Computed values

crystal & system & functional & remark & binding energy E$_b$ of the carbon 1s level with respect to the vacuum level of the surface without adsorbates (calibrated to one measured line) [eV] \\
\hline
hydroxylated monoclinic HfO2(-111), with 2.3 terminal OH and 2.3 bridging OH per nm² & C atom (bonded to 3 H and C; one of 8 alike) of intact adsorbed Hf(OiPr)4, coverage 0.57 per nm² & r2SCAN ΔSCF on r2SCAN+rVV10 geometries & its lab check passed, but had no case like this & 289.52 \\
α-cristobalite SiO$_2$(101) slab terminated by 2.4 Me3SiO and 2.4 OH groups per nm² of surface & C atom (in a molecule with no bond to the surface; bonded to 4 C) of intact adsorbed tBuCOOH, coverage 0.61 per nm² & HSE06 ΔSCF on r2SCAN+rVV10 geometries & its lab check passed, but had no case like this; one of several forms of this termination; at best metastable, as a reacted form is lower & 290.63 \\
hydroxylated α-Al$_2$O$_3$ (0001) facet with bridge-bonded OH at a surface concentration of 15.3/nm² & C atom (in a molecule with no bond to the surface; bonded to 2 N) of intact adsorbed 1,3-dimethylimidazol-2-ylidene, coverage 0.73 per nm² & PBEsol ΔSCF on r2SCAN+rVV10 geometries & - & 289.94 \\
fluorinated wurtzite ZnO(10$\bar{1}$0) with 11.9 F per nm² & C atom (bonded to 2 O and C) of intact adsorbed acetic acid, coverage 0.75 per nm² & PBEsol ΔSCF on r2SCAN+rVV10 geometries & its lab check passed, but had no case like this; the surface is metastable, as it has a lower form; less sure, as electrons probably drifted into a level that the hole pulls down & 295.20 \\